Calculated properties

Calculations on P-3m1 HfS2(0001) on F-43m Li2AgSb(110) with r2SCAN+rVV10 yield a work of separation of 0.63 J/m², a shortest distance across of 2.44 Å and an interface dipole of 1.07 eV. With r2SCAN+rVV10, we obtain for F-43m SiC(110) on F-43m AlP(110) a work of separation of 2.46 J/m², a shortest distance across of 1.91 Å and an interface dipole of 0.31 eV. Calculations on P6$_3$/mmc Nb$_4$AlC$_3$ (0001) with an I4/mmm NbPd$_3$ (112) overlayer with r2SCAN+rVV10 yield a work of separation of 4.48 J/m², a shortest distance across of 2.61 Å and a contact potential of 0.40 eV. With r2SCAN+rVV10, we obtain for Im-3m Nb (111) with a Pmmn RuB$_2$ (100) overlayer a work of separation of 4.43 J/m², a shortest distance across of 2.36 Å and a contact potential of 1.26 eV. Calculations on Cu$_3$Au (111) on top of zinc blende-structured SiC (110) with r2SCAN+rVV10 (remark: this method failed its lab check) yield a work of separation of 2.66 J/m², a work of adhesion (at most twice the metal's surface energy) of 2.66 J/m² and a contact angle of 51 degrees. Calculations on P4$_2$/mnm TiO$_2$ (100) with a Cmcm InBr (010) overlayer with r2SCAN+rVV10 yield a work of separation of 0.30 J/m², a shortest distance across of 2.86 Å and an interface dipole of -0.80 eV. Calculations on Pm-3m TbZn(100) on I4/mmm Ca4P2O(001) with r2SCAN+rVV10 (remark: this method failed a lab check: work of separation) yield a work of separation of 1.30 J/m². Calculations on Pt3Sn(111) on Al2O3(01−12) (corundum structure) with r2SCAN+rVV10 (remark: this method failed a lab check: a work of adhesion's change between two substrates) yield a work of separation of 1.23 J/m², a work of adhesion (at most twice the metal's surface energy) of 1.23 J/m² and a contact angle of 106 degrees. With r2SCAN+rVV10, we obtain for Au(111) on Ta3N5(110) (pseudobrookite structure) (remark: this method failed its lab check) a work of separation of 1.05 J/m², a work of adhesion (at most twice the metal's surface energy) of 1.05 J/m² and a contact angle of 98 degrees. With r2SCAN+rVV10, we obtain for P4$_2$/nmc HfO$_2$ (100) with a Cmcm CaAg (010) overlayer (remark: this method failed a lab check: work of separation) a work of separation of 1.83 J/m². With r2SCAN+rVV10, we obtain for I4$_1$/amd YVO$_4$ (100) with a R-3m CdCN$_2$ (11-20) overlayer a work of separation of 0.63 J/m², a shortest distance across of 2.16 Å and an interface dipole of -0.92 eV. Calculations on Fm-3m Mg$_2$Ge (110) with a Pnma Sr$_2$Si (100) overlayer with r2SCAN+rVV10 yield a work of separation of 1.06 J/m², a shortest distance across of 2.51 Å and an interface dipole of -2.04 eV. Calculations on Pm-3m AuZn(110) on P63/mmc WS2(0001) with r2SCAN+rVV10 (remark: this method failed a lab check: work of separation) yield a work of separation of 0.46 J/m². Calculations on Ir (111) on top of C-ended W$_2$C (110) with r2SCAN+rVV10 (remark: this method failed its lab check) yield a work of separation of 3.92 J/m², a work of adhesion (at most twice the metal's surface energy) of 3.92 J/m² and a contact angle of 70 degrees. Calculations on CuZn(110) on V-ended SrVO3(001) (cubic perovskite structure) with r2SCAN+rVV10 yield a work of separation of 1.07 J/m², a work of adhesion (at most twice the metal's surface energy) of 1.07 J/m², a contact angle of 110 degrees and a spacing of 2.16 Å. With r2SCAN+rVV10, we obtain for I4$_1$/amd SrCu$_2$O$_2$ (100) with a C2/m NbSb$_2$ (10-1) overlayer (remark: this method failed a lab check: work of separation) a work of separation of 0.83 J/m². With r2SCAN+rVV10, we obtain for C2/m Al$_2$O$_3$ (100) with a Fm-3m Ca (110) overlayer (remark: this method failed a lab check: work of separation) a work of separation of 0.57 J/m². Calculations on Pm-3m LaAlO$_3$ (100) with a Fm-3m HoN (100) overlayer with r2SCAN+rVV10 yield a work of separation of 1.40 J/m², a shortest distance across of 1.98 Å and an interface dipole of -0.23 eV. With r2SCAN+rVV10, we obtain for F-43m GaAs (110) with a P6/mmm SrAg$_5$ (0001) overlayer (remark: this method failed a lab check: work of separation) a work of separation of 1.27 J/m². Calculations on Pnma Ca2Sn(001) on R-3 MgTiO3(01-12) with r2SCAN+rVV10 yield a work of separation of 1.11 J/m², a shortest distance across of 2.21 Å and an interface dipole of -0.03 eV. With r2SCAN+rVV10, we obtain for R-3m RbNdSe$_2$ (10-11) with a Cmcm SnSe (010) overlayer a work of separation of 0.30 J/m², a shortest distance across of 3.06 Å and an interface dipole of 1.25 eV. Calculations on I-42d AgGaTe$_2$ (101) with a Pna2$_1$ MgGeN$_2$ (010) overlayer with r2SCAN+rVV10 yield a work of separation of 0.66 J/m², a shortest distance across of 2.15 Å and an interface dipole of -0.46 eV. Calculations on Fddd TiSi$_2$ (010) with a P4/mbm Hf$_3$Ge$_2$ (100) overlayer with r2SCAN+rVV10 yield a work of separation of 3.33 J/m², a shortest distance across of 2.41 Å and a contact potential of -0.93 eV. With r2SCAN+rVV10, we obtain for Pnma Co$_2$Si (100) with a Pm-3m LuMg (110) overlayer a work of separation of 4.25 J/m², a shortest distance across of 2.45 Å and a contact potential of -0.16 eV. Calculations on R-3m Sb$_2$Te$_3$ (0001) with a Fm-3m Co (111) overlayer with r2SCAN+rVV10 (remark: this method failed a lab check: work of separation) yield a work of separation of 1.36 J/m². With r2SCAN+rVV10, we obtain for P4$_2$/mnm TiO$_2$ (100) with an Im-3m Li (100) overlayer (remark: this method failed a lab check: work of separation) a work of separation of 1.86 J/m². Calculations on I-42d ZnSnP$_2$ (110) with an I4/mmm Pt$_2$Si (112) overlayer with r2SCAN+rVV10 (remark: this method failed a lab check: work of separation) yield a work of separation of 1.98 J/m². With r2SCAN+rVV10, we obtain for Pnnm RuSb2(010) on Fddd BaAu2P4(011) a work of separation of 1.39 J/m², a shortest distance across of 2.37 Å and an interface dipole of 0.18 eV. Calculations on R-3m CuAlO$_2$ (01-12) with a Cmcm YGe (010) overlayer with r2SCAN+rVV10 (remark: this method failed a lab check: work of separation) yield a work of separation of 1.14 J/m². With r2SCAN+rVV10, we obtain for TiAl (101) on top of baddeleyite-structured ZrO$_2$ (001) (remark: this method failed a lab check: a work of adhesion's change between two substrates) a work of separation of 2.05 J/m², a work of adhesion (at most twice the metal's surface energy) of 2.05 J/m² and a contact angle of 90 degrees. With r2SCAN+rVV10, we obtain for Pmn2$_1$ Ag$_3$AsS$_4$ (110) with a P3$_1$21 Se (10-10) overlayer a work of separation of 0.24 J/m², a shortest distance across of 2.76 Å and an interface dipole of -0.48 eV. With r2SCAN+rVV10, we obtain for I-42d AgGaS$_2$ (101) with an I-42d CuGaSe$_2$ (101) overlayer a work of separation of 1.31 J/m², a shortest distance across of 2.27 Å and an interface dipole of -0.20 eV.